Computed values

## Ba2MnSe4 in Fmmm, -3% uniaxial strain along [100]
hybrid DFT (HSE06) results
remark: not the ground state
magnetization M: 0.00 μ_B/atom